With r2SCAN+rVV10, we obtain for the (010) face of Bi2InS4Cl (C2/m) (d_slab = 9.7 Å) a CBM depth below vacuum of 4.19 eV.

With HSE06, we obtain for the (100) face of ZrMoO4 (Cmmm) (d_slab = 6.7 Å) a total magnetic moment per atom of 0.33 Bohr magnetons per atom.

Calculations on the (100) face of Ti2ZnAl3 (Cmmm) (d_slab = 7.7 Å) with HSE06 yield a density of states within about 0.2 eV of the Fermi energy of 0.334 states/eV per atom.

With PET-OMat-S (machine-learned potential), we obtain for Ni2AsPO8 (Imm2) a cell volume per atom of 9.5 Å3/atom.

Calculations on Ag2SbF8 (C2/m) with PBEsol yield a density of states within about 0.4 eV of the Fermi energy of 0.241 states/eV per atom.

Calculations on the (001) face of NbPtAu (Cmcm) (d_slab = 11.6 Å) with PBEsol yield an E_vac − EF of 4.92 eV.

With r2SCAN+rVV10, we obtain for the (110) face of Co3CuAl4 (P4/mmm) (d_slab = 8.0 Å) an E_vac − EF of 4.93 eV.

With TM, we obtain for the (010) face of FePdSb4 (P2_1/c) (d_slab = 9.5 Å) (remark: doubtful: the cells may differ in a second way, such as a distortion that only some of them made, so their differences needn't come from the stated change) a density of states within about 0.2 eV of the Fermi energy of 0.591 states/eV per atom.

Calculations on the (110) face of Pt2Cu3 (P4_2/m) (d_slab = 8.2 Å) with WC (remark: doubtful: it includes the strain energy of another functional's geometry) yield a surface energy of 2.17 J/m².

Calculations on neutral V(La) (10-fold site) in La8Ge5Bi (I-4) (28-atom cell, μi = μi(pure element)) with PBEsol yield a formation energy E_f of 2.65 eV.

Calculations on Sn3Sb2As (I4/mmm) with r2SCAN+SOC (remark: doubtful: it includes the strain energy of another functional's geometry) yield a ΔHf of 0.03 eV/atom.

Calculations on ordered HgSe0.5Te0.5 (R3m) with AM05 (remark: doubtful: it includes the strain energy of another functional's geometry) yield a ΔHf of -0.19 eV/atom.

With r2SCAN50, we obtain for CaBiO2Br (P2_1/m) a computed energy band gap of 6.95 eV.

Calculations on a slab model of the (010) surface of RuIrCo3 (approximately 7 Å thick, indexed in the ordered unit cell, with Rh on the outermost Co sites) with PBEsol yield an E_vac − EF of 5.28 eV.

Calculations on the (101) face of SrLa3Zn2 (P4/mmm) (d_slab = 14.5 Å) with r²SCAN yield a density of states within about 0.2 eV of the Fermi energy of 1.155 states/eV per atom.

Calculations on the (010) face of La2YScO6 (P2_1/c) (d_slab = 5.9 Å) with r²SCAN yield a CBM depth below vacuum of 1.86 eV.

With HSE06, we obtain for C(O) (5-fold site) in Ca2SnO4 (Pbam) (1 of 32 replaced) a computed largest spacing between adjacent energy levels near the Fermi level of 2.558 eV, a computed HOMO-LUMO energy gap ΔEHL of 2.558 eV, a total spin moment ms of the cell of 2 μ_B and a maximum atom-resolved spin moment of 1.206 μ_B. In the lab, undoped Ca2SnO4 (Pbam) shows a band gap of 5.05 eV.

Calculations on Cd(Sc) in Na3ScF6 (P2_1/c) (1 of 4 replaced) with BLYP yield a total spin moment ms of the cell of 1 μ_B and a maximum atom-resolved spin moment of 0.180 μ_B.

Calculations on Y2NiZn (Fm-3m) with vdW-DF2 yield a VRH Poisson's ratio of 0.304.

Calculations on neutral Co(Si) (6-fold site) in Hf3Co4Si4 (Immm) (33-atom cell, μi = μi(pure element)) with MACE-MPA-0 (machine-learned potential) yield a formation energy E_f of 2.64 eV.

With SevenNet-0 (machine-learned potential), we obtain for Ge(Si) in Nb4ZnSi (P4/mcc) (1 of 4 replaced) a substitution energy E_sub of 0.70 eV.

Calculations on Cu substituting for Rh in HfRhCoIn (I-4m2) (1 in 8) with PBEsol yield a substitution energy E_sub of 1.16 eV.

Calculations on Mg14AlSn (P312) with r²SCAN yield an a-axis length of 6.362 Å and a c-axis lattice parameter of 10.07 Å.

With HSE06, we obtain for Ta3W5 (Im-3m) a computed energy band gap of 0.00 eV.